formula & space group & case & method & formation energy [eV/atom] \\
\hline
V3BC2 & Cmcm & no spin & r2SCAN meta-GGA & -0.68 \\